crystal  space group  case  functional  remark  computed bandgap [eV]
ordered BiInTe₂.₅S₀.₅  Pm  -  rVV10  doubtful: the gap is so narrow that the bands may be crossed or inverted  0.1
Fe₃PdNi₆(001) slab  P2₁/m  film 8.2 angstroms in thickness  r2SCAN meta-GGA  -  0.0
Ta₄CrC₄  I4/m  -  GAM  -  0.0
CuMnBiSe3  P21/m  -  HISS  not the ground state  1.0
SrSc2In3  P4/mmm  (101) surface, 13.8 Å film  HSE06 hybrid DFT  -  0.0
Mn₂Fe₅(001) slab  P1̄  film 12.3 angstroms in thickness  HSE06 hybrid DFT  -  0.0
UCoP2  P4/nmm  (100) surface, 3.6 Å film  PBEsol+SOC  -  0.0
AgCuTeO(100) slab  P4/nmm  film 5.6 angstroms in thickness  DFT-LDA  -  0.0